First-principles data

Within r2SCAN+rVV10, the reaction F* + HfCp(NMe2)3 → NMe2* + Hf(C5H5)F(NMe2)2 (HfCp(NMe2)3 = (cyclopentadienyl)tris(dimethylamido)hafnium) on amorphous SiO₂ surface with 4.1 F atoms per nm² (1.45 nm² cell) (remark: this method missed its lab check on barriers; a higher saddle may lie on the way; a lower path may exist; one patch of a glass that a learned potential made; the slab has a lower form) is found to have a reaction barrier from the adsorbed state of 0.00 eV, an apparent activation energy relative to the separated reactants of -0.89 eV and a greatest barrier out of a local minimum on the reaction path of 0.16 eV.
Within DFT (r2SCAN), a Ga atom (bonded to 4 O; 3.90 Å from the defect) at an O vacancy holding one H (charge -1; as H on metal; the missing O was bonded to 1 In and 2 Zn; nearest metals In at 1.7 Å, Zn at 1.8 Å, Zn at 1.9 Å, Zn at 2.5 Å and Zn at 3.2 Å) in amorphous InGaZnO4 of low density (5.24 g/cm³) (remark: such values missed their lab check; a learned potential made the glass; metals trap two of the electrons, and in HSE06 such forms are almost never as stable as charge +1; the sign means little, as η is near 1) is found to have a ⁷¹Ga NMR quadrupolar coupling parameter C_Q of 15.2 MHz and an electric field gradient asymmetry parameter of 0.92.